amorphous SiO2 with 4.1 OH per nm², NH3 adsorbed on a full inhibitor layer of acetic acid (bound by AcOH + OH* → C2H3O2* + H2O; 3.4 per nm²), 1.45 nm² cell by r²SCAN+rVV10 (remark: this method missed its lab check on layers' densities and losses; one patch of a glass that a learned potential made; the slab has a lower form) → non-dissociative adsorption energy (negative if bound) -0.53 eV